MoP2 (space group Cmc21), Gd substituting for Mo, 1 in 12
functional: r2SCAN
near-Fermi-level density of states (DOS, window half-width ≈ 0.4 eV): 0.225 states/eV per atom
spin polarization around the Fermi energy: -2.71 %
net spin magnetisation per cell: 7.244 μB
largest single-site spin moment (m_max): 6.797 μB

hexagonal FePdNi6 (space group P-6m2, no. 187), Co substitutional on Ni (site 1 of 2), substituted fraction x = 1/18
functional: r2SCAN
near-Fermi-level density of states (DOS, window half-width ≈ 0.4 eV): 0.978 states/eV per atom
spin polarization around the Fermi energy: -70.02 %
net spin magnetisation per cell: 24.54 μB
largest single-site spin moment (m_max): 3.234 μB

monoclinic TiSb3P (space group Pm, no. 6)
functional: HSE06
near-Fermi-level density of states (DOS, window half-width ≈ 0.4 eV): 0.461 states/eV per atom
max. Γ phonon freq. (computed cell): 348.7 cm^-1

hexagonal Zr4SnC2Se (space group P-6m2, no. 187), neutral vacancy on the Zr sublattice (site 2 of 2), calculated in a cell of 32 atoms
functional: BEEF-vdW
remark: doubtful
near-Fermi-level density of states (DOS, window half-width ≈ 0.4 eV): 0.300 states/eV per atom